Computed values

Formula, Space group, Method, Result
Fe₂Pd₃Pt, Cmmm, r2SCAN meta-GGA, imaginary part of the dielectric constant due to interband transitions at 3 eV 15; imaginary part of the dielectric constant due to interband transitions at 5 eV 5.4
Ag₅Au₆Zn, C2/m, r2SCAN meta-GGA, imaginary part of the dielectric constant due to interband transitions at 0.5 eV 54; imaginary part of the dielectric constant due to interband transitions at 0.75 eV 16; imaginary part of the dielectric constant due to interband transitions at 1 eV 7.1; imaginary part of the dielectric constant due to interband transitions at 1.25 eV 4.0; imaginary part of the dielectric constant due to interband transitions at 1.5 eV 2.5; imaginary part of the dielectric constant due to interband transitions at 2 eV 1.4
TiCrGe, P6̄2m, r2SCAN meta-GGA, imaginary part of the dielectric constant due to interband transitions at 0.5 eV 29; imaginary part of the dielectric constant due to interband transitions at 0.75 eV 26; imaginary part of the dielectric constant due to interband transitions at 1 eV 21; imaginary part of the dielectric constant due to interband transitions at 1.25 eV 23; imaginary part of the dielectric constant due to interband transitions at 1.5 eV 20; imaginary part of the dielectric constant due to interband transitions at 2 eV 27
La8Sb4AsTe3, R-3m, r2SCAN+rVV10, imaginary part of the dielectric constant due to interband transitions at 0.5 eV 2.3; imaginary part of the dielectric constant due to interband transitions at 0.75 eV 0.79; imaginary part of the dielectric constant due to interband transitions at 1 eV 0.41; imaginary part of the dielectric constant due to interband transitions at 1.25 eV 0.32; imaginary part of the dielectric constant due to interband transitions at 1.5 eV 2.3; imaginary part of the dielectric constant due to interband transitions at 2 eV 6.0
Ni₃Pd₂Se₈, C2/m, r2SCAN meta-GGA, imaginary part of the dielectric constant due to interband transitions at 0.5 eV 78; imaginary part of the dielectric constant due to interband transitions at 0.75 eV 55; imaginary part of the dielectric constant due to interband transitions at 1 eV 41; imaginary part of the dielectric constant due to interband transitions at 1.25 eV 31; imaginary part of the dielectric constant due to interband transitions at 1.5 eV 24; imaginary part of the dielectric constant due to interband transitions at 2 eV 19
Ti₃PdC, Cmcm, r2SCAN meta-GGA, imaginary part of the dielectric constant due to interband transitions at 0.5 eV 67; imaginary part of the dielectric constant due to interband transitions at 0.75 eV 50; imaginary part of the dielectric constant due to interband transitions at 1 eV 46; imaginary part of the dielectric constant due to interband transitions at 1.25 eV 33; imaginary part of the dielectric constant due to interband transitions at 1.5 eV 24; imaginary part of the dielectric constant due to interband transitions at 2 eV 18
SrPd₄Au₂, I4/mmm, r2SCAN meta-GGA, imaginary part of the dielectric constant due to interband transitions at 3 eV 11; imaginary part of the dielectric constant due to interband transitions at 5 eV 4.6
La₂Ga₃Ge₂, C2/m, r2SCAN meta-GGA, imaginary part of the dielectric constant due to interband transitions at 3 eV 20; imaginary part of the dielectric constant due to interband transitions at 5 eV 9.5